Calculated properties

PBE+D3(BJ) run on S1 Se7 V4 (P3m1) finished: E_form = -0.73 eV per atom
PBE+D3 run on luzonite-type Ga3InP4 finished: E_form = -0.38 eV per atom